Computed values

Calculations on a free-standing (110) slab of tetragonal (P42/nmc) ZrO2 with 6 cation layers (indexed in a 3.6 × 3.6 × 5.2 Å basis, double-sided H2O adsorption, 4 per side per 26 Å² cell) with PBEsol on r²SCAN+rVV10 geometries (remark: the same calculation in r2SCAN+rVV10 missed its lab check; the bare film is only metastable) yield an energy change from the bare film (per H2O taken up, negative if favorable) of -1.230 eV. Calculations on a free-standing (101) film of 8 cation layers cut from polar orthorhombic (Pca21) HfO2 (polar axis c, with 3 × (O replaced by NH) on each face per 36 Å² cell) with HSE06 on r²SCAN+rVV10 geometries (remark: not checked against measurements; includes the effect of the field from its faces' net charge; the bare film is only metastable; it may have no barrier to the lower form; only metastable) yield an energy change from the bare film (per O replaced by NH, taking up NH3 and giving off H2O, negative if favorable) of 0.823 eV. Calculations on an unsupported (111) nanosheet comprising 5 cationic layers of orthorhombic Pbcn-Hf0.5Zr0.5O2 (indexed with a = 4.9 Å, b = 5.7 Å, c = 5.2 Å, alternating Hf/Zr layers, coverage of 4 H2O per 48 Å² surface cell on each side) with LDA on r²SCAN+rVV10 geometries (remark: the same calculation in r2SCAN+rVV10 missed its lab check; the bare film is only metastable) yield an energy change from the bare film (per H2O taken up, negative if favorable) of -1.656 eV.